amorphous In-Ga-Zn-O (In:Ga:Zn = 3:1:1), O atom (bonded to 3 In and 1 Ga; 2.90 Å from the defect) at interstitial H (charge -1; as a hydroxyl; nearest metals Ga at 2.3 Å, In at 2.5 Å, In at 2.5 Å, In at 2.8 Å and Ga at 2.9 Å) by DFT (r2SCAN) (remark: such values missed their lab check; a learned potential made the glass; it may ionize in a larger cell; metals trap two of the electrons, and in HSE06 such forms are almost never as stable as charge +1; includes a lasting rearrangement of the glass; the sign means little, as η is near 1) -> ¹⁷O quadrupolar coupling constant C_Q -1.34 MHz, quadrupole asymmetry parameter η 0.97
amorphous In-Ga-Zn oxide (In:Ga:Zn = 1:2:1), O atom (bonded to 1 In, 1 Ga and 1 Zn; 3.40 Å from the defect) at an O vacancy (charge +2; the missing O was bonded to 2 In and 1 Ga; nearest metals In at 2.4 Å, Ga at 2.6 Å, Ga at 2.8 Å, In at 3.0 Å and Ga at 3.2 Å) by LAK on r2SCAN geometries (remark: such values missed their lab check; a learned potential made the glass) -> ¹⁷O quadrupolar coupling constant C_Q 5.24 MHz
amorphous ternary oxide containing indium and gallium in a mole ratio of 3 to 1, O atom (neighbours Ga at 1.85 Å (which has 4 O), In at 2.17 Å (5 O), In at 2.23 Å (6 O), In at 2.56 Å (6 O); 2.81 Å from the defect) at interstitial H (charge -1; as H on metal; nearest metals In at 1.9 Å, In at 2.0 Å, Ga at 2.8 Å, Ga at 3.2 Å and In at 3.4 Å) by HSE06 on r2SCAN geometries (remark: such values missed their lab check; a learned potential made the glass; usually not the lowest form at this charge) -> ¹⁷O quadrupolar coupling constant C_Q -3.09 MHz, quadrupole asymmetry parameter η 0.32
glassy InGaZnO₄, O atom (bonded to 1 In and 3 Zn; 2.83 Å from the defect) at an O vacancy holding two H (charge +2; as one H on metal and a hydroxyl; the missing O was bonded to 3 In; nearest metals In at 2.0 Å, In at 2.1 Å, In at 2.3 Å, Zn at 3.1 Å and In at 3.2 Å) by LAK on r2SCAN geometries (remark: such values missed their lab check; a learned potential made the glass) -> ¹⁷O quadrupolar coupling constant C_Q -1.19 MHz
glassy In₂O₃, O atom (bonded to 4 In; 3.07 Å from the defect) at interstitial H (charge -1; as H on metal; nearest metals In at 1.9 Å, In at 2.0 Å, In at 2.9 Å, In at 3.1 Å and In at 3.1 Å) by DFT (r2SCAN) (remark: such values missed their lab check; a learned potential made the glass; usually not the lowest form at this charge) -> ¹⁷O quadrupolar coupling constant C_Q -2.12 MHz, quadrupole asymmetry parameter η 0.63
amorphous In-Ga-Zn-O (In:Ga:Zn = 1:3:6), O atom (bonded to 2 Ga and 1 Zn; to 2 Ga and 2 Zn without the defect; 3.35 Å from the defect) at an O vacancy (charge +2; the missing O was bonded to 1 Ga and 2 Zn; nearest metals Ga at 1.8 Å, Zn at 2.6 Å, Zn at 3.0 Å, Zn at 3.3 Å and Zn at 3.5 Å) by HSE06 on r2SCAN geometries (remark: such values missed their lab check; a learned potential made the glass; includes a lasting rearrangement of the glass) -> ¹⁷O quadrupolar coupling constant C_Q 5.23 MHz
amorphous ternary oxide containing indium and zinc in a mole ratio of 1 to 5, O atom (bonded to 1 In and 3 Zn; 3.86 Å from the defect) at an O vacancy holding two H (charge +2; as one H on metal and a hydroxyl; the missing O was bonded to 3 In; nearest metals In at 2.1 Å, In at 2.2 Å, In at 2.9 Å, Zn at 3.5 Å and In at 3.6 Å) by DFT (r2SCAN) (remark: such values missed their lab check; a learned potential made the glass) -> ¹⁷O quadrupolar coupling constant C_Q 1.51 MHz, quadrupole asymmetry parameter η 0.28
amorphous In-Ga-Zn-O (In:Ga:Zn = 4:1:1), O atom (bonded to 2 In and 1 Ga; 3.83 Å from the defect) at an O vacancy (charge +2; the missing O was bonded to 4 In; nearest metals In at 2.2 Å, In at 2.2 Å, In at 2.7 Å, In at 3.4 Å and In at 3.7 Å) by LAK on r2SCAN geometries (remark: such values missed their lab check; a learned potential made the glass; includes a lasting rearrangement of the glass) -> ¹⁷O quadrupolar coupling constant C_Q 6.03 MHz
amorphous In-Ga-Zn-O (In:Ga:Zn = 1:1:4), O atom (bonded to 4 Zn; 3.06 Å from the defect) at an O vacancy holding one H (charge +1; as H on metal; the missing O was bonded to 1 In and 2 Zn; nearest metals Zn at 1.8 Å, In at 2.0 Å, Zn at 3.0 Å, Zn at 3.1 Å and Ga at 3.1 Å) by DFT (r2SCAN) (remark: such values missed their lab check; a learned potential made the glass) -> ¹⁷O quadrupolar coupling constant C_Q 3.24 MHz, quadrupole asymmetry parameter η 0.29
amorphous Ga-Zn oxide (Ga:Zn = 2:1), O atom (bonded to 3 Ga; 3.30 Å from the defect) at interstitial H (charge +1; as a hydroxyl; nearest metals Zn at 2.2 Å, Zn at 2.4 Å, Zn at 2.5 Å, Ga at 2.7 Å and Zn at 2.9 Å) by HSE06 on r2SCAN geometries (remark: such values missed their lab check; a learned potential made the glass) -> ¹⁷O quadrupolar coupling constant C_Q 3.88 MHz
amorphous In-Zn oxide (In:Zn = 5:1), O atom (bonded to 3 In; 2.83 Å from the defect) at an O vacancy (charge 0; the missing O was bonded to 3 In and 1 Zn; nearest metals In at 1.8 Å, Zn at 2.4 Å, In at 2.6 Å, In at 2.7 Å and In at 3.0 Å) by LAK on r2SCAN geometries (remark: such values missed their lab check; a learned potential made the glass; it may ionize in a larger cell) -> ¹⁷O quadrupolar coupling constant C_Q 4.50 MHz
amorphous In-Ga-Zn-O (In:Ga:Zn = 2:2:1), O atom (bonded to 3 In at 2.01 to 2.13 Å), no defects, quench #1 by DFT (r2SCAN) (remark: such values missed their lab check; a learned potential made the glass) -> ¹⁷O quadrupolar coupling constant C_Q 4.54 MHz, quadrupole asymmetry parameter η 0.67
amorphous In-Ga-Zn-O (In:Ga:Zn = 10:1:1), O atom (bonded to 2 In and 1 Ga at 1.86 to 2.15 Å), no defects, quench #2 by DFT (r2SCAN) (remark: such values missed their lab check; a learned potential made the glass) -> ¹⁷O quadrupolar coupling constant C_Q 4.10 MHz, quadrupole asymmetry parameter η 0.43
amorphous In-Ga-Zn-O (In:Ga:Zn = 2:1:1), O atom (bonded to 4 In; 3.78 Å from the defect) at an O vacancy (charge +2; the missing O was bonded to 1 In and 2 Ga; nearest metals Ga at 2.3 Å, In at 2.5 Å, Ga at 2.6 Å, In at 3.1 Å and In at 3.6 Å) by DFT (r2SCAN) (remark: such values missed their lab check; a learned potential made the glass) -> ¹⁷O quadrupolar coupling constant C_Q 2.69 MHz, quadrupole asymmetry parameter η 0.32
amorphous Ga-Zn oxide (Ga:Zn = 1:1), O atom (neighbours Zn at 1.95 Å (which has 4 O), Ga at 1.97 Å (4 O), Zn at 2.00 Å (4 O), Ga at 2.01 Å (4 O); 2.06 Å from the defect) at an O vacancy (charge +2; the missing O was bonded to 1 Ga and 2 Zn; nearest metals Ga at 1.8 Å, Zn at 2.1 Å, Zn at 2.2 Å, Ga at 3.2 Å and Zn at 3.5 Å) by DFT (r2SCAN) (remark: such values missed their lab check; a learned potential made the glass) -> ¹⁷O quadrupolar coupling constant C_Q 1.78 MHz, quadrupole asymmetry parameter η 0.44
amorphous In-Zn oxide (In:Zn = 2:1), O atom (bonded to 2 In and 2 Zn at 2.04 to 2.22 Å), defect-free, quenched sample 1 by DFT (r2SCAN) (remark: such values missed their lab check; a learned potential made the glass) -> ¹⁷O quadrupolar coupling constant C_Q 3.60 MHz, quadrupole asymmetry parameter η 0.45
amorphous ternary oxide containing gallium and zinc in a mole ratio of 1 to 2, O atom (of a hydroxyl; neighbours Ga at 1.85 Å (which has 4 O), Zn at 1.97 Å (4 O); H at 1.010 Å; 1.01 Å from the defect) at interstitial H (charge -1; as a hydroxyl; nearest metals Zn at 2.4 Å, Ga at 2.4 Å, Zn at 2.4 Å, Zn at 2.7 Å and Zn at 2.7 Å) by DFT (r2SCAN) (remark: such values missed their lab check; a learned potential made the glass; metals trap two of the electrons, and in HSE06 such forms are almost never as stable as charge +1) -> ¹⁷O quadrupolar coupling constant C_Q 5.22 MHz, quadrupole asymmetry parameter η 0.66
amorphous In-Ga-Zn oxide (In:Ga:Zn = 4:2:3), O atom (bonded to 1 In, 2 Ga and 1 Zn; 3.18 Å from the defect) at an O vacancy holding two H (charge +2; as one H on metal and a hydroxyl; the missing O was bonded to 3 In; nearest metals In at 2.0 Å, In at 2.2 Å, In at 2.2 Å, Ga at 3.0 Å and Zn at 3.1 Å) by DFT (r2SCAN) (remark: such values missed their lab check; a learned potential made the glass) -> ¹⁷O quadrupolar coupling constant C_Q -1.71 MHz, quadrupole asymmetry parameter η 0.67
amorphous In-Ga-Zn-O (In:Ga:Zn = 1:4:1), O atom (bonded to 1 In and 2 Ga; 3.21 Å from the defect) at an O vacancy (charge 0; the missing O was bonded to 1 In and 2 Ga; nearest metals Ga at 1.3 Å, Ga at 1.7 Å, In at 2.5 Å, Ga at 3.1 Å and Ga at 3.4 Å) by HSE06 on r2SCAN geometries (remark: such values missed their lab check; a learned potential made the glass) -> ¹⁷O quadrupolar coupling constant C_Q 5.65 MHz
amorphous In-Ga-Zn-O (In:Ga:Zn = 3:2:1), O atom (bonded to 2 In, 1 Ga and 1 Zn; to 1 In, 1 Ga and 1 Zn without the defect; 3.49 Å from the defect) at interstitial H (charge +1; as a hydroxyl; nearest metals Ga at 2.4 Å, Ga at 2.7 Å, In at 2.8 Å, Ga at 3.1 Å and Ga at 3.4 Å) by DFT (r2SCAN) (remark: such values missed their lab check; a learned potential made the glass) -> ¹⁷O quadrupolar coupling constant C_Q -3.18 MHz, quadrupole asymmetry parameter η 0.87
amorphous In-Ga oxide (In:Ga = 1:2), O atom (bonded to 2 In and 2 Ga; 3.67 Å from the defect) at interstitial H (charge -1; as a hydroxyl; nearest metals In at 2.6 Å, In at 2.7 Å, Ga at 2.9 Å, Ga at 3.0 Å and Ga at 3.2 Å) by DFT (r2SCAN) (remark: such values missed their lab check; a learned potential made the glass; metals trap two of the electrons, and in HSE06 such forms are almost never as stable as charge +1; includes a lasting rearrangement of the glass) -> ¹⁷O quadrupolar coupling constant C_Q -1.56 MHz, quadrupole asymmetry parameter η 0.39
amorphous ternary oxide containing indium and zinc in a mole ratio of 1 to 3, O atom (bonded to 2 In and 1 Zn at 1.94 to 2.19 Å), no defects, quench #2 by r2SCAN with semicore states (remark: such values missed their lab check; a learned potential made the glass) -> ¹⁷O quadrupolar coupling constant C_Q 2.84 MHz
amorphous In-Ga-Zn-O (In:Ga:Zn = 2:1:2), O atom (bonded to 2 In and 2 Zn at 1.94 to 2.25 Å), no defects, quench #2 by DFT (r2SCAN) (remark: such values missed their lab check; a learned potential made the glass) -> ¹⁷O quadrupolar coupling constant C_Q 1.91 MHz, quadrupole asymmetry parameter η 0.76
amorphous In-Ga-Zn-O (In:Ga:Zn = 5:1:3), O atom (bonded to 2 In and 2 Zn at 1.98 to 2.25 Å), no defects, quench #2 by r2SCAN with semicore states (remark: such values missed their lab check; a learned potential made the glass; the sign means little, as η is near 1) -> ¹⁷O quadrupolar coupling constant C_Q -2.47 MHz